Computed values

With DFT (r2SCAN), we obtain for RhIr5 in P4/mmm a nearest-neighbour spacing d(Ir–Ir) of 2.70 angstrom and a nearest-neighbour spacing d(Rh–Rh) of 2.71 angstrom.
Calculations on K2NaPu3O12 in R-3m with r2SCAN+U yield a formation energy from the elements of -2.26 eV atom⁻¹.
With DFT (r2SCAN), we obtain for CaInSn2 in P4/mmm a reflectance (λ = 450 nm) of 76 %, a reflectance (λ = 550 nm) of 77 %, a reflectance (λ = 633 nm) of 78 % and a reflectance (λ = 650 nm) of 79 %.
With r2SCAN+rVV10, we obtain for LaSeF in Pnma a nearest-neighbour La–F distance of 2.44 angstrom and a nearest-neighbour La–Se distance of 2.98 angstrom.